Computed values

* CaZn₂AlSi (I4̄m2), (100)-oriented surface, d_slab = 4.0 Å: rev-vdW-DF2 (remark: doubtful: it includes the strain energy of another functional's geometry) surface formation energy 1.0 J m⁻²
* TiCu₃S₄ (I4̄2m), neutral sulfur on the titanium site, 32-atom supercell: HSEsol density of states N(E) averaged over approximately EF ± 0.4 eV 0.452 states/eV per atom